Q: What does DFT-LDA give for a neutral vacancy on the cobalt sublattice (V_Co) in rhombohedral ZnPd2CoSc4 (R-3m) (supercell size: 32 atoms)?
A: The density of states within about 0.4 eV of the Fermi level is 0.766 states/eV per atom.

Task: estimate the r²SCAN+D3(BJ) result for a sheet of SnPt3S4Se4 (Cm) (1 layer).
Answer: cleavage energy 0.35 J/m2

Task: estimate the PET-OMat-S (machine-learned potential) result for a neutral Fe vacancy (site 3 of 3) in HfTaFe4 (P-3m1) (36-atom cell, from the pure elements).
Answer: formation energy 2.22 eV

Task: estimate the HISS+SOC result for the (010) surface of RbK2SnSb3 (Cm) (10.8 Å film) (remark: doubtful: it includes the strain energy of another functional's geometry).
Answer: surface energy 0.37 J/m2